{"compound": "Pt(111) (clean surface)", "system": "tetrakis(dimethylamido)hafnium adsorbed on a full inhibitor layer of acetylacetone (enol) (bound by Hacac → C5H7O2* + ½ H2; 2.4 per nm²), supercell area of 1.67 nm²", "method": "r2SCAN+rVV10", "d_min(Hf_molecule–O_inhibitor) [Å]": 2.53, "height of the precursor Hf atom above the topmost heavy atom of the undisturbed layer [Å]": 2.6, "adsorbate net charge from Bader analysis [e]": 0.13}
{"compound": "the gas-phase dissociation WO2Cl2⁺ → WOCl2 + O⁺", "method": "ωB97M-V//ωB97X-D3(BJ)", "remark": "not checked against measurements; a ground state's spin is unsure", "dissociation energy at 0 K [eV]": 9.16}
{"compound": "gas-phase reaction TeH(nPr) → TeH2 + propene", "method": "transition-state theory on ωB97M-V//PBE0-D3(BJ)", "remark": "not checked against measurements; spin-contaminated", "log10 of the high-pressure-limit rate constant in s⁻¹ at 200 °C": -9.6, "log10 of the high-pressure-limit rate constant in s⁻¹ at 300 °C": -5.4, "log10 of the high-pressure-limit rate constant in s⁻¹ at 400 °C": -2.4}
{"compound": "α-Si₃N₄", "space_group": "P31c", "system": "Pd-for-Si substitution (Pd_Si), at the 6c position, 4 × N at ⟨d⟩ = 1.74 Å", "method": "HSE06 hybrid DFT", "Pd–N nearest-neighbour bond length for charge -2 [Å]": 2.04, "Δr(Pd) from the lattice site, q = -2 [Å]": 0.29, "Pd–N nearest-neighbour bond length for charge -3 [Å]": 2.02, "Δr(Pd) from the lattice site, q = -3 [Å]": 0.51, "Pd–N nearest-neighbour bond length for charge -4 [Å]": 2.06, "Δr(Pd) from the lattice site, q = -4 [Å]": 0.69}
{"compound": "In-doped 3C-SiC (F-43m) with 3.12% of the Si sites substituted (1.5×10²¹ cm⁻³)", "system": "periodically doped with neutral impurities, r2SCAN cell parameters from before doping, excluding SOC", "method": "TASK on r2SCAN geometries", "remark": "not checked against measurements; its carriers are neither clearly free nor bound; the valence band edge is ill-defined", "computed centre of gravity of the minority-spin impurity band in the band gap above the top of the valence band [eV]": 0.10, "computed lowest energy of the in-gap impurity band in the minority-spin channel with respect to the valence band edge [eV]": -0.05, "computed height of the minority-spin in-gap dopant band top above the VB edge [eV]": 0.26, "minority-spin (↓) in-gap IB filling [%]": 58, "degree of localisation on In of the minority-spin impurity band in the gap [%]": 12, "in-gap IB weight on the NN atoms of In (minority spin, ↓) [%]": 29}
{"compound": "pyridine adsorbed on amorphous SiO2 with 4.1 F per nm²", "system": "adsorbed without dissociation, 0.69/nm²", "method": "RPBE-D3//r2SCAN+rVV10", "remark": "not checked against measurements; one small patch, and a learned potential made the glass; the surface is metastable, as it has a lower form", "electronic adsorption energy ΔE_ads, exothermic negative [eV]": -0.50}
{"compound": "the reactant complex of the gas-phase reaction HfCpCl3 + Si(OH)2(OSiH3)2 → Hf(OSi(OH)(OSiH3)2)Cl3 + CpH", "system": "singlet; second reactant: a molecular model of a geminal silanol; surface modeled: silica", "method": "PW6B95-D3(BJ)//ωB97X-D3(BJ)", "remark": "not checked against measurements", "enthalpy change from the free reactants at 298 K [kJ mol⁻¹]": -69.5}
{"compound": "amorphous InGaZnO4", "system": "O atom (bonded to 1 In and 2 Zn; 1.62 Å from the defect) at an O vacancy holding two H (charge +2; as one H on metal and a hydroxyl; the missing O was bonded to 1 In, 1 Ga and 1 Zn; nearest metals Ga at 1.8 Å, In at 2.4 Å, Zn at 2.5 Å, Zn at 3.0 Å and Ga at 3.6 Å)", "method": "LAK on r2SCAN geometries", "remark": "such values missed their lab check; a learned potential made the glass; the sign means little, as η is near 1", "¹⁷O C_Q [MHz]": 4.01}
{"compound": "dissociative ionization of gaseous BH₂(NCO) to BH₂⁺ + NCO + 2e⁻ by electron impact", "method": "ωB97M-V//ωB97X-D3(BJ)", "remark": "not checked against measurements", "thermochemical onset at 0 K [eV]": 14.10}
{"compound": "the gas-phase dissociative electron attachment e⁻ + Cu(NH2) → Cu⁻ + NH2", "method": "PBE0-D3(BJ)//ωB97X-D3(BJ)", "remark": "not checked against measurements", "thermochemical onset at 0 K [eV]": 1.30}
{"compound": "gas-phase dissociative ionization e⁻ + GeH(OMe)2 → Ge(OMe)2 + H⁺ + 2 e⁻", "method": "PBE0-D3(BJ)//ωB97X-D3(BJ)", "remark": "not checked against measurements", "thermochemical onset at 0 K [eV]": 14.74}
{"compound": "Ruddlesden-Popper Sr2TiO4", "system": "(001) film at -3% biaxial strain, space group Cmce, the ideal Ruddlesden-Popper cell's axes a ≤ b", "method": "GGA-PBEsol", "remark": "not checked against measurements", "lattice parameter a [Å]": 3.756, "cell length b [Å]": 3.756, "cell length c [Å]": 12.846, "volume per formula unit [Å³]": 90.60, "mean metal–anion–metal bridging angle between octahedra [deg]": 166.9}
{"compound": "amorphous InGaZnO_x (In/Ga/Zn molar ratio 10/1/1)", "system": "O atom (bonded to 4 In; 3.04 Å from the defect) at an O vacancy holding one H (charge -1; as H on metal; the missing O was bonded to 3 In; nearest metals In at 2.1 Å, In at 2.1 Å, In at 3.1 Å, In at 3.6 Å and Ga at 3.7 Å)", "method": "LAK on r2SCAN geometries", "remark": "such values missed their lab check; a learned potential made the glass; it may ionize in a larger cell; metals trap two of the electrons, and in HSE06 such forms are almost never as stable as charge +1; includes a lasting rearrangement of the glass", "¹⁷O C_Q [MHz]": 1.65}
{"compound": "amorphous InGaZnO_x (In/Ga/Zn molar ratio 3/1/1)", "system": "O atom (bonded to 3 In and 1 Ga; 3.57 Å from the defect) at interstitial H (charge -1; as H on metal; nearest metals In at 1.8 Å, In at 2.2 Å, Ga at 2.6 Å, In at 2.8 Å and In at 3.4 Å)", "method": "LAK on r2SCAN geometries", "remark": "such values missed their lab check; a learned potential made the glass; usually not the lowest form at this charge; includes a lasting rearrangement of the glass", "¹⁷O C_Q [MHz]": -2.16}
{"compound": "SiC", "space_group": "F-43m", "system": "in shear on (111) along [-1-12], other stresses relaxed", "method": "r2SCAN meta-GGA", "remark": "not checked against measurements", "critical engineering shear strain at the stress peak [%]": 30.4}
{"compound": "gas-phase dissociative ionization e⁻ + ScCl3(SMe2) → ScCl3 + Me2S⁺ + 2 e⁻", "method": "ωB97M-V//ωB97X-D3(BJ)", "remark": "not checked against measurements", "thermochemical onset at 0 K [eV]": 9.90}
{"compound": "amorphous Al2O3 with 7.2 OH per nm²", "system": "reaction [C6H6N]* + MoOF4 → F* + [C6H6N]MoOF3 at a full inhibitor layer of aniline (bound by aniline + OH* → C6H6N* + H2O; 4.5 per nm²), 1.11 nm² cell, gas at 10 Pa", "method": "transition-state theory on HSE06-D3(BJ)//r2SCAN+rVV10", "remark": "not checked against measurements; from a constrained structure, not a true saddle; in the adsorbed product the ligand only bridges to the surface; one patch of a glass that a learned potential made; the slab has a lower form; the top may be a constrained point on the way into the layer; with estimated vibrations", "log10 k_r (reverse reaction, k_r in s⁻¹) at 400 °C": 3.1}
{"compound": "W(110) (clean surface)", "system": "reaction AlEt3 → AlEt2* + Et* (AlEt3 = triethylaluminium) at a full inhibitor layer of (dimethylamino)trimethylsilane (bound by SiMe3(NMe2) → SiC5H14N* + ½ H2; 2.0 per nm²), less one molecule per cell,, supercell area 1.48 nm², p_gas = 10 Pa", "method": "transition-state theory on optB88-vdW//r2SCAN+rVV10", "remark": "not checked against measurements; with estimated vibrations", "Arrhenius activation energy at 250 °C, relative to the adsorbed state [eV]": 0.29, "log10 k_fwd (k_fwd in s⁻¹, adsorbed reactant) at 250 °C": 10.3, "log10 k_r (reverse reaction, k_r in s⁻¹) at 250 °C": 10.4, "log₁₀ of the forward reaction rate per surface site (s⁻¹) at 250 °C, back reaction ignored": 4.3}
{"compound": "wurtzite Ga0.75Sc0.25N with Al on 33.3% of the cation sites", "system": "stress-free, one quasi-random Ga20Al16Sc12N48 cell, uniform polarization reversal through the layered hexagonal structure", "method": "r2SCAN+rVV10", "remark": "this method missed its lab check; real films switch at far lower fields", "homogeneous-switching coercive field from the path's steepest slope, forward [MV/cm]": 23.4, "intrinsic coercive field for backward switching, from the steepest slope of the energy path [MV/cm]": 22.9}
{"compound": "wurtzite AlN doped with 33.3% Y on the cation sites", "system": "(0001) film, biaxial strain ε = +2%, one quasi-random cation arrangement in an Al₃₂Y₁₆N₄₈ cell", "method": "r2SCAN+rVV10", "remark": "not checked against measurements", "longitudinal sound velocity v_33^D [km s⁻¹]": 7.92}
{"compound": "the gas-phase dissociation RhMe(CO)3⁺ → Rh(CO)3⁺ + CH3", "method": "ωB97M-V//ωB97X-D3(BJ)", "remark": "not checked against measurements", "dissociation energy at 0 K [eV]": 1.64}
{"compound": "inverse perovskite Ba3PbO", "space_group": "Pm-3m", "system": "r2SCAN structure", "method": "PBEsol + Boltzmann transport with a constant mean free path", "remark": "not checked against measurements; without dispersion, so weakly bound layers or chains may lie too far apart; its Fermi surface is small, so slight doping could change this greatly; it has a gap, or nearly one, in some functional, so may be no metal", "transverse orbital magnetoresistance Δρ/ρ at Bλ = 100 T nm (averaged over three axes) [%]": 18, "transverse orbital magnetoresistance Δρ/ρ at Bλ = 1000 T nm (averaged over three axes) [%]": 340, "relative resistivity change from orbital motion in a longitudinal magnetic field, averaged over three axes at Bℓ = 100 T nm [%]": 3.5, "relative resistivity change from orbital motion in a longitudinal magnetic field, averaged over three axes at Bℓ = 1000 T nm [%]": 17}
{"compound": "amorphous InGaZnO_x (In/Ga/Zn molar ratio 3/1/2)", "system": "O atom (bonded to 2 In and 1 Ga; to 1 In, 1 Ga and 1 Zn without the defect; 2.64 Å from the defect) at interstitial H (charge -1; as H on metal; nearest metals Zn at 1.7 Å, In at 1.9 Å, Ga at 2.4 Å, Zn at 3.2 Å and In at 3.3 Å)", "method": "r2SCAN meta-GGA", "remark": "such values missed their lab check; a learned potential made the glass; usually not the lowest form at this charge", "¹⁷O C_Q [MHz]": 4.82, "EFG asymmetry parameter η": 0.81}
{"compound": "an O vacancy with added 2 F near the interface of Al2O3 on GaN(0001)", "system": "0.8 Å into the amorphous Al2O3 from interface 1, the Ga face, (0001), of GaN against Al2O3", "method": "r2SCAN meta-GGA", "remark": "one site in one model; a lower structure may be missing; not checked against measurements", "binding energy (positive if bound) relative to 2 separate atoms of interstitial F 5.2 Å into the amorphous Al2O3 (Fermi level at the VBM of GaN) [eV]": 2.12, "binding energy (positive if bound) relative to 2 separate atoms of interstitial F 5.2 Å into the amorphous Al2O3 (Fermi level at mid-gap of GaN) [eV]": 2.12}
{"compound": "reaction Ni(tmeda)Cl2* + SiH3* → Ni(tmeda)Cl* + SiH3Cl* on Si-terminated NiSi2(111)", "system": "tmeda: tetramethylethylenediamine", "method": "harmonic transition-state theory on rev-vdW-DF2", "remark": "this method missed its lab check on barriers; the path may rise further; only an estimate, as no saddle converged; further bonds break past the saddle", "log10 k_fwd (s⁻¹ per site, unit coverages) at 200 °C": 1.7, "log10 k_fwd (s⁻¹ per site, unit coverages) at 300 °C": 3.4, "log10 k_fwd (s⁻¹ per site, unit coverages) at 400 °C": 4.6, "log₁₀(k_−1/s⁻¹), reverse step, per site with θ = 1 for each reacting adsorbate, T = 300 °C": -4.3}
{"compound": "Al(Me-amd)(C₂H₅)* on mixed Al/Rh-terminated RhAl(110)", "system": "Me-amd: N,N'-dimethylacetamidinate", "method": "rev-vdW-DF2", "net Bader charge of the adsorbate [e]": 0.46, "ΔΦ_ads at an area of 1.01 nm² per adsorbate [eV]": -1.24, "top harmonic vibrational frequency of the adsorbed species [cm-1]": 3037}
{"compound": "(101) symmetric tilt grain boundary about the [010] axis in θ-CuAl₂, with Sn replacing Cu", "system": "1.08 at/nm² of solute", "method": "PBEsol + Landauer transport", "remark": "the same calculation in r2SCAN missed its lab check on pure metals' clean boundaries; a lower structure of the clean boundary exists; may not be converged", "excess specific resistance relative to the clean boundary [fΩ m²]": 0.093, "area-normalized resistance [fΩ m²]": 0.730, "mean electron reflectivity [%]": 42.5, "Landauer conductance divided by cross-sectional area [×10¹⁵ S/m²]": 0.5816}
{"compound": "unmodified anatase TiO₂(101)", "system": "etch step CH3Cl(g) → CH3 (on 1 O) + Cl (on 1 Ti) (CH3Cl breaking its C-Cl bond), cell area 1.16 nm²", "method": "r2SCAN+rVV10", "ΔE_ZPE for the barrier measured from the adsorbed state [eV]": -0.02, "zero-point contribution to the energy of the transition state above the separated reactants [eV]": 0.02, "zero-point energy correction to the pre-reaction adsorption energy [eV]": 0.04, "ZPVE correction to ΔE_rxn (product relative to separated reactants) [eV]": 0.05}
{"compound": "amorphous Ga-Zn-O with Ga:Zn = 1:5", "system": "Zn atom (bonded to 4 O; 3.03 Å from the defect) (the higher in coupling of 2 such) at an O vacancy holding two H (charge 0; as two H on metals; the missing O was bonded to 2 Ga and 1 Zn; nearest metals Ga at 1.7 Å, Zn at 1.9 Å, Ga at 2.9 Å, Zn at 3.4 Å and Zn at 3.6 Å)", "method": "r2SCAN meta-GGA", "remark": "such values missed their lab check; a learned potential made the glass; includes a lasting rearrangement of the glass", "⁶⁷Zn NMR quadrupolar coupling parameter C_Q [MHz]": -17.4, "EFG asymmetry parameter η": 0.63}
{"compound": "gas-phase reaction Al(CH3CH(CH2)CH3)2(hfac) → AlH(CH3CH(CH2)CH3)(hfac) + CH3C(CH2)CH3", "system": "hfac: hexafluoroacetylacetonate", "method": "optB88-vdW//PBE0-D3(BJ)", "remark": "not checked against measurements", "reaction enthalpy at 298 K [kJ mol⁻¹]": 97.5}
{"compound": "bare W(110) versus amorphous Si₃N₄ with surface densities of 4.3 nm⁻² NH₂ and 4.3 nm⁻² NH", "system": "initial uptake of MoCl5 after the inhibitor CF3COOH (100 Pa; a layer with a one-molecule gap in each cell wherever it stays), partial pressure of the precursor: 10 Pa", "method": "transition-state theory on optB88-vdW//r2SCAN+rVV10 (no better than guessing on published processes)", "remark": "r2SCAN+rVV10 missed its lab check on sticking probabilities; first steps on ideal surfaces, not a film's selectivity; one patch of a glass that a learned potential made; the slab has a lower form; this approach missed its lab check on selectivity; uptake on Si3N4 is rough; uptake on W(110) is rough", "orders of magnitude by which uptake on W(110) is faster than on Si₃N₄ at 250 °C": 5.7, "orders of magnitude by which uptake on W(110) is faster than on Si₃N₄ at 400 °C": 5.5}
{"compound": "polar orthorhombic (Pca21) ZrO₂ with Gd on 12.5% of the cation sites and compensating vacancies on 3.12% of the O sites", "system": "(001) thin film under 0% epitaxial strain, equal biaxial, one Zr₂₈Gd₄O₆₂ SQS supercell, single-domain, Cartesian 1 along the longest lattice vector of the polar cell, 3 along +P with fluorite as the zero of polarization", "method": "r2SCAN meta-GGA", "remark": "not checked against measurements; a more distorted form of the stress-free polar phase is lower", "C11 [GPa]": 322, "C22 [GPa]": 356, "C33 [GPa]": 371, "C23 [GPa]": 131, "C13 [GPa]": 112, "C12 [GPa]": 133}